{"compound": "bare TiN(100) surface", "system": "bis(cyclopentadienyl)ruthenium adsorbed, in-plane cell area 1.16 nm²", "method": "transition-state theory on r²SCAN+rVV10", "remark": "not checked against measurements", "Arrhenius E_a for molecular desorption at 250 °C [eV]": 0.66, "log10(ν_des / s⁻¹) for desorption of the intact molecule at 250 °C": 15.9, "log10 k_des (k_des in s⁻¹) for desorption of the intact molecule at 150 °C": 8.0, "log10 k_des (k_des in s⁻¹) for desorption of the intact molecule at 250 °C": 9.5, "log10 k_des (k_des in s⁻¹) for desorption of the intact molecule at 350 °C": 10.5, "log10 k_des (k_des in s⁻¹) for desorption of the intact molecule at 450 °C": 11.2}
{"compound": "amorphous HfO2 with 6.7 OH/nm²", "system": "bis(2,4-dimethylpentadienyl)ruthenium adsorbed, in-plane cell area 1.19 nm²", "method": "transition-state theory on optB88-vdW//r²SCAN+rVV10", "remark": "not checked against measurements; one patch of a glass that a learned potential made", "Arrhenius E_a for molecular desorption at 250 °C [eV]": 1.46, "log10 k_des (k_des in s⁻¹) for desorption of the intact molecule at 150 °C": 0.4, "log10 k_des (k_des in s⁻¹) for desorption of the intact molecule at 250 °C": 3.8, "log10 k_des (k_des in s⁻¹) for desorption of the intact molecule at 350 °C": 6.0, "log10 k_des (k_des in s⁻¹) for desorption of the intact molecule at 450 °C": 7.6}
{"compound": "bare W(110)", "system": "(cyclopentadienyl)trimethoxohafnium adsorbed on a full inhibitor layer of (dimethylamino)trimethylsilane (bound by SiMe3(NMe2) → SiC5H14N* + ½ H2; 2.0 per nm²), less one molecule per cell,, 1.48 nm² cell", "method": "transition-state theory on rev-vdW-DF2//r²SCAN+rVV10", "remark": "not checked against measurements; with estimated vibrations", "Arrhenius E_a for molecular desorption at 250 °C [eV]": 2.84, "log10 k_des (k_des in s⁻¹) for desorption of the intact molecule at 150 °C": -9.5, "log10 k_des (k_des in s⁻¹) for desorption of the intact molecule at 250 °C": -3.0, "log10 k_des (k_des in s⁻¹) for desorption of the intact molecule at 350 °C": 1.4}
{"compound": "clean Ru(0001) surface", "system": "bis(ethylcyclopentadienyl)ruthenium adsorbed on a full inhibitor layer of C6H6 (bound by C6H6 → C6H6*; 2.5 per nm²), in-plane cell area 1.57 nm²", "method": "transition-state theory on optB88-vdW//r²SCAN+rVV10", "remark": "not checked against measurements; with estimated vibrations", "Arrhenius E_a for molecular desorption at 250 °C [eV]": 0.84, "log10 k_des (k_des in s⁻¹) for desorption of the intact molecule at 150 °C": 8.2, "log10 k_des (k_des in s⁻¹) for desorption of the intact molecule at 250 °C": 10.2, "log10 k_des (k_des in s⁻¹) for desorption of the intact molecule at 350 °C": 11.4}
{"compound": "amorphous Si3N4 with 4.3 NH2 and 4.3 NH per nm²", "system": "MoCl5 adsorbed on a full inhibitor layer of 2,2,6,6-tetramethyl-3,5-heptanedione (enol) (bound by Hthd + NH2* → C11H19O2* + NH3; 1.7 per nm²), less one molecule per cell,, 1.16 nm² cell", "method": "transition-state theory on HSE06-D3(BJ)//r²SCAN+rVV10", "remark": "not checked against measurements; its electronic state is in doubt; one patch of a glass that a learned potential made; the adsorbed precursor is ionized, so this holds only at about one per cell; the reference layer relaxed to a lower form; the slab has a lower form; with estimated vibrations", "Arrhenius E_a for molecular desorption at 400 °C [eV]": 0.93, "log10 k_des (k_des in s⁻¹) for desorption of the intact molecule at 250 °C": 7.5, "log10 k_des (k_des in s⁻¹) for desorption of the intact molecule at 400 °C": 9.6, "log10 k_des (k_des in s⁻¹) for desorption of the intact molecule at 550 °C": 10.8}
{"compound": "clean Mo(110) surface", "system": "1-hexene adsorbed, in-plane cell area 1.12 nm²", "method": "transition-state theory on optB88-vdW//r²SCAN+rVV10", "remark": "not checked against measurements", "Arrhenius E_a for molecular desorption at 250 °C [eV]": 1.99, "log10 k_des (k_des in s⁻¹) for desorption of the intact molecule at 150 °C": -4.7, "log10 k_des (k_des in s⁻¹) for desorption of the intact molecule at 250 °C": -0.1, "log10 k_des (k_des in s⁻¹) for desorption of the intact molecule at 350 °C": 2.9, "log10 k_des (k_des in s⁻¹) for desorption of the intact molecule at 450 °C": 5.1}
{"compound": "amorphous Al2O3 with 7.2 OH per nm²", "system": "Mo(CO)6 adsorbed on a full inhibitor layer of isopropanol (bound by iPrOH + OH* → C3H7O* + H2O; 3.6 per nm²), less one molecule per cell,, 1.11 nm² cell", "method": "transition-state theory on r²SCAN+rVV10", "remark": "not checked against measurements; one patch of a glass that a learned potential made; the slab has a lower form; with estimated vibrations", "Arrhenius E_a for molecular desorption at 250 °C [eV]": 0.58, "log10(ν_des / s⁻¹) for desorption of the intact molecule at 250 °C": 16.4, "log10 k_des (k_des in s⁻¹) for desorption of the intact molecule at 150 °C": 9.4, "log10 k_des (k_des in s⁻¹) for desorption of the intact molecule at 250 °C": 10.8, "log10 k_des (k_des in s⁻¹) for desorption of the intact molecule at 350 °C": 11.7}
{"compound": "Cu2O(100) with 5.6 bridging OH/nm² (model of native copper oxide)", "system": "tetrakis(dimethylamido)hafnium adsorbed on a full inhibitor layer of 3-hexyne (bound by hexyne + H* → C6H11*; 2.8 per nm²), less one molecule per cell,, in-plane cell area 1.43 nm²", "method": "transition-state theory on HSE06-D3(BJ)//r²SCAN+rVV10", "remark": "not checked against measurements; with estimated vibrations", "Arrhenius E_a for molecular desorption at 250 °C [eV]": 0.78, "log10 k_des (k_des in s⁻¹) for desorption of the intact molecule at 150 °C": 9.8, "log10 k_des (k_des in s⁻¹) for desorption of the intact molecule at 250 °C": 11.6, "log10 k_des (k_des in s⁻¹) for desorption of the intact molecule at 350 °C": 12.8}
{"compound": "methylated amorphous SiO2 (a model of SiOCH), with 2.8 Si-CH3 and 1.4 OH per nm²", "system": "butylamine adsorbed, 1.45 nm² cell", "method": "transition-state theory on HSE06-D3(BJ)//r²SCAN+rVV10", "remark": "not checked against measurements; one patch of a glass that a learned potential made; the slab may have a lower form", "Arrhenius E_a for molecular desorption at 250 °C [eV]": 1.03, "log10 k_des (k_des in s⁻¹) for desorption of the intact molecule at 150 °C": 5.7, "log10 k_des (k_des in s⁻¹) for desorption of the intact molecule at 250 °C": 8.1, "log10 k_des (k_des in s⁻¹) for desorption of the intact molecule at 350 °C": 9.6, "log10 k_des (k_des in s⁻¹) for desorption of the intact molecule at 450 °C": 10.8}
{"compound": "Si0.5Ge0.5(100)-(2×1), with one H on each dimer atom", "system": "HfCl4 adsorbed, 1.22 nm² cell", "method": "transition-state theory on r²SCAN+rVV10", "remark": "not checked against measurements; one random arrangement of the alloy", "Arrhenius E_a for molecular desorption at 250 °C [eV]": 0.40, "log10(ν_des / s⁻¹) for desorption of the intact molecule at 250 °C": 16.3, "log10 k_des (k_des in s⁻¹) for desorption of the intact molecule at 150 °C": 11.4, "log10 k_des (k_des in s⁻¹) for desorption of the intact molecule at 250 °C": 12.4, "log10 k_des (k_des in s⁻¹) for desorption of the intact molecule at 350 °C": 13.0}
{"compound": "clean Cu(111) surface", "system": "HfCl4 adsorbed on a full inhibitor layer of iodoethane (bound by EtI → C2H5* + I*; 2.7 per nm²), in-plane cell area 1.48 nm²", "method": "transition-state theory on r²SCAN+rVV10", "remark": "not checked against measurements; the inhibitors move aside, over an unknown barrier; with estimated vibrations", "Arrhenius E_a for molecular desorption at 250 °C [eV]": 0.46, "log10(ν_des / s⁻¹) for desorption of the intact molecule at 250 °C": 16.8, "log10 k_des (k_des in s⁻¹) for desorption of the intact molecule at 150 °C": 11.4, "log10 k_des (k_des in s⁻¹) for desorption of the intact molecule at 250 °C": 12.4}
{"compound": "hydroxylated m-ZrO2(-111) with 4.5 × 10¹⁴ bridging OH/cm²", "system": "tricarbonyl(trimethylenemethane)ruthenium adsorbed on a full inhibitor layer of (dimethylamino)trimethylsilane (bound by SiMe3(NMe2) + H* → SiC3H9* + C2H7N; 3.0 per nm²), less one molecule per cell,, in-plane cell area 1.33 nm²", "method": "transition-state theory on HSE06-D3(BJ)//r²SCAN+rVV10", "remark": "not checked against measurements; with estimated vibrations", "Arrhenius E_a for molecular desorption at 250 °C [eV]": 0.85, "log10 k_des (k_des in s⁻¹) for desorption of the intact molecule at 150 °C": 7.3, "log10 k_des (k_des in s⁻¹) for desorption of the intact molecule at 250 °C": 9.3, "log10 k_des (k_des in s⁻¹) for desorption of the intact molecule at 350 °C": 10.6}
{"compound": "2×1 reconstruction of Si(100) with one OH and one H coadsorbed on each dimer and OH at the same end of every dimer in a row", "system": "HfCl4 adsorbed, in-plane cell area 1.18 nm²", "method": "transition-state theory on HSE06-D3(BJ)//r²SCAN+rVV10", "remark": "not checked against measurements", "Arrhenius E_a for molecular desorption at 250 °C [eV]": 1.25, "log10 k_des (k_des in s⁻¹) for desorption of the intact molecule at 150 °C": 2.6, "log10 k_des (k_des in s⁻¹) for desorption of the intact molecule at 250 °C": 5.5, "log10 k_des (k_des in s⁻¹) for desorption of the intact molecule at 350 °C": 7.4, "log10 k_des (k_des in s⁻¹) for desorption of the intact molecule at 450 °C": 8.8}
{"compound": "amorphous Ta2O5 with 4.7 OH/nm²", "system": "H2O adsorbed on a full inhibitor layer of butanethiol (bound by BuSH + OH* → C4H9S* + H2O; 3.1 per nm²), in-plane cell area 1.27 nm²", "method": "transition-state theory on ωB97M-V//r²SCAN+rVV10", "remark": "r2SCAN+rVV10 missed its lab check on layers' densities and losses; one patch of a glass that a learned potential made; the slab has a lower form", "Arrhenius E_a for molecular desorption at 250 °C [eV]": 0.80, "log10 k_des (k_des in s⁻¹) for desorption of the intact molecule at 150 °C": 7.1, "log10 k_des (k_des in s⁻¹) for desorption of the intact molecule at 250 °C": 9.0, "log10 k_des (k_des in s⁻¹) for desorption of the intact molecule at 350 °C": 10.2, "log10 k_des (k_des in s⁻¹) for desorption of the intact molecule at 450 °C": 11.1}
{"compound": "AlN(0001) with three NH2 and one NH3 per four surface Al atoms", "system": "bis(tert-butylimido)bis(dimethylamido)molybdenum adsorbed, in-plane cell area 1.00 nm²", "method": "transition-state theory on HSE06-D3(BJ)//r²SCAN+rVV10", "remark": "not checked against measurements; crowded by its periodic images; the polar slab has an unscreened field", "Arrhenius E_a for molecular desorption at 250 °C [eV]": 0.93, "log10 k_des (k_des in s⁻¹) for desorption of the intact molecule at 150 °C": 7.8, "log10 k_des (k_des in s⁻¹) for desorption of the intact molecule at 250 °C": 10.0, "log10 k_des (k_des in s⁻¹) for desorption of the intact molecule at 350 °C": 11.4, "log10 k_des (k_des in s⁻¹) for desorption of the intact molecule at 450 °C": 12.4}
{"compound": "Mo native oxide, modeled as a-MoO3 with 4.1 OH/nm²", "system": "MoCl5 adsorbed on a full inhibitor layer of 3-hexyne (bound by hexyne + H* → C6H11*; 2.7 per nm²), in-plane cell area 1.46 nm²", "method": "transition-state theory on optB88-vdW//r²SCAN+rVV10", "remark": "not checked against measurements; one patch of a glass that a learned potential made; with estimated vibrations", "Arrhenius E_a for molecular desorption at 400 °C [eV]": 0.86, "log10 k_des (k_des in s⁻¹) for desorption of the intact molecule at 250 °C": 10.0, "log10 k_des (k_des in s⁻¹) for desorption of the intact molecule at 400 °C": 11.9, "log10 k_des (k_des in s⁻¹) for desorption of the intact molecule at 550 °C": 13.1}